Within r2SCAN meta-GGA, Au_{Ni} in Ni₂RhZn₃ in P4/mmm (1 in every 8 substituted) is found to have an energy of substitution of 0.2 eV.
CaLaAgSe3 in P21/m was studied in DFT (PBEsol), where its effective mass of electrons equals 0.46 m₀.
Within DFT (PBEsol), MgPtSn in P6̄2m is found to have a near-Fermi-level density of states (DOS, window half-width ≈ 0.4 eV) of 0.352 states/eV per atom.
Within r2SCAN+SOC, Cd substituting for V in A15 V3Au in Pm-3n (1 in 24) (remark: doubtful: it includes the strain energy of another functional's geometry) is found to have an energy of substitution of 1.0 eV.
CdHg₆S₄Se₂Te₂Zn in Cm was studied in N12, where its calculated E_gap equals 0.0 eV.
CoNdSb₂ in P4/nmm was studied in PBEsol+DMFT, where its largest screened d-shell local moment in the paramagnetic phase equals 0.562 μ_B, its maximum instantaneous local moment of a d shell equals 1.460 μ_B and its quasiparticle mass renormalisation equals 1.987.
Within r2SCAN meta-GGA, PdF2-type CoF₂ (remark: not the ground state; doubtful: the run may have ended in a false, metastable or unconverged electronic or spin state) is found to have a near-Fermi-level density of states (DOS, window half-width ≈ 0.4 eV) of 0.820 states/eV per atom.
Within HSE06 hybrid DFT, Al4PAsSb2 in Cm is found to have a calculated minimum direct band gap of 1.682 eV.